We ran PET-OMAD-S (machine-learned potential) on In$_6$N$_3$PAs$_2$ (P31m, #157) and found that its second-order elastic constant C$_{44}$ is 20.67 GPa, its Hill-averaged Poisson ratio is 0.343, its calculated Vickers hardness (empirical relation) is 4.149 GPa, its isotropic aggregate V$_P$ is 4.373 km s⁻¹, its transverse wave speed c$_T$ in a polycrystalline solid is 2.136 km s⁻¹ and its θ$_D$^el is 259.1 K.

We ran PBEsol on NaAg$_2$Cl$_3$ (I4/mmm, #139) and found that its second-order elastic constant C$_{44}$ is 8.51 GPa, its Hill-averaged Poisson ratio is 0.385, its isotropic aggregate V$_P$ is 3.639 km s⁻¹, its transverse wave speed c$_T$ in a polycrystalline solid is 1.576 km s⁻¹ and its θ$_D$^el is 193.4 K.

When ordered ZnTe$_{0.25}$Se$_{0.75}$ (R-3m, #166) is calculated with PET-MAD-S 1.6+D3(BJ) (machine-learned potential), the second-order elastic constant C$_{44}$ is 9.82 GPa, the maximum zone-centre vibrational frequency of the computational cell is 222.7 cm^-1, the excess enthalpy over a mechanical mixture of R-3m ZnTe and R-3m ZnSe is 6.051 meV/atom and the Hill-averaged Poisson ratio is 0.266.

When AgIn$_2$AsSe$_2$ (I-4m2, #119) is calculated with GAM, the second-order elastic constant C$_{44}$ is 18.89 GPa, the Hill-averaged Poisson ratio is 0.308, the isotropic aggregate V$_P$ is 3.361 km s⁻¹, the transverse wave speed c$_T$ in a polycrystalline solid is 1.770 km s⁻¹ and the θ$_D$^el is 187.6 K.

When BaAu2Bi4 (P42/mnm) is calculated with MACE-MPA-0 (machine-learned potential), the second-order elastic constant C$_{44}$ is 16.35 GPa and the Hill-averaged Poisson ratio is 0.382.

We ran MACE-MPA-0 (machine-learned potential) on ZrTiSn (P-62m, #189) and found that its second-order elastic constant C$_{44}$ is 73.77 GPa, its Hill-averaged Poisson ratio is 0.313, its isotropic aggregate V$_P$ is 5.017 km s⁻¹, its transverse wave speed c$_T$ in a polycrystalline solid is 2.617 km s⁻¹ and its θ$_D$^el is 316.8 K.

We ran PET-OMat-S (machine-learned potential) on Ti$_6$PtGe$_2$ (P-62m, #189) and found that its second-order elastic constant C$_{44}$ is 70.97 GPa, its Hill-averaged Poisson ratio is 0.322, its isotropic aggregate V$_P$ is 5.473 km s⁻¹, its transverse wave speed c$_T$ in a polycrystalline solid is 2.803 km s⁻¹ and its θ$_D$^el is 366.1 K.

When KCo$_2$Se$_2$ (I4/mmm, #139) is calculated with MACE-MPA-0 (machine-learned potential), the second-order elastic constant C$_{44}$ is 13.85 GPa, the Hill-averaged Poisson ratio is 0.289, the isotropic aggregate V$_P$ is 3.474 km s⁻¹, the transverse wave speed c$_T$ in a polycrystalline solid is 1.892 km s⁻¹ and the θ$_D$^el is 229.8 K.

When ZrNi$_2$Si$_2$ (P4/nmm, #129) is calculated with PET-OMat-S (machine-learned potential), the second-order elastic constant C$_{44}$ is 88.30 GPa, the Hill-averaged Poisson ratio is 0.340, the isotropic aggregate V$_P$ is 6.214 km s⁻¹, the transverse wave speed c$_T$ in a polycrystalline solid is 3.059 km s⁻¹ and the θ$_D$^el is 427.2 K.

We ran vdW-DF2 on CaSnSe$_2$ (P4/mmm, #123) and found that its second-order elastic constant C$_{44}$ is 18.08 GPa, its Hill-averaged Poisson ratio is 0.248, its isotropic aggregate V$_P$ is 4.176 km s⁻¹, its transverse wave speed c$_T$ in a polycrystalline solid is 2.418 km s⁻¹ and its θ$_D$^el is 258.6 K.

When D022 WNi$_3$ is calculated with MEAM (force field), the second-order elastic constant C$_{44}$ is 143.9 GPa, the Hill-averaged Poisson ratio is 0.364, the isotropic aggregate V$_P$ is 5.933 km s⁻¹, the transverse wave speed c$_T$ in a polycrystalline solid is 2.743 km s⁻¹ and the θ$_D$^el is 403.8 K.

We ran MACE-MPA-0 (machine-learned potential) on Fe$_6$Ge$_2$P (P-62m, #189) and found that its second-order elastic constant C$_{44}$ is 79.50 GPa, its Hill-averaged Poisson ratio is 0.331, its isotropic aggregate V$_P$ is 5.176 km s⁻¹, its transverse wave speed c$_T$ in a polycrystalline solid is 2.603 km s⁻¹ and its θ$_D$^el is 381.4 K.